DFT results

ωB97M-V/SMD//B3LYP-D4 with no outer waters run on [Y(C₃H₂O₄)₂(H₂O)₅]− in water, square antiprismatic, singlet, ligand bound by 3 carboxyl O; ligand, in any protonation state: malonate finished: intrinsic atomic orbital charge on Y = 1.38 e, mean intrinsic atomic orbital charge per malonate ligand = -1.48 e, mean intrinsic atomic orbital charge per water ligand = 0.12 e, intrinsic atomic orbital charge on the most positive H = 0.430 e